First-principles data

- bare RuAl (110) substrate, F atom (bonded to Al and Ru of the surface) of reacted XeF2 (split into Xe (on Ru), F (on Al) and F (on Al and Ru)), surface concentration Γ = 1.00 nm⁻²: r2SCAN+rVV10 (remark: other products may be lower) bond length between adsorbate F and surface Al 1.76 angstrom, bond length between adsorbate F and surface Ru 2.41 angstrom, z − z(top heavy atom of the adsorbate-free surface) 1.5 angstrom